Simulation summary

[DFT-r2SCAN] YPaO₄ (space group I4₁/amd): mh* (harmonic average over directions) = 1.118 m₀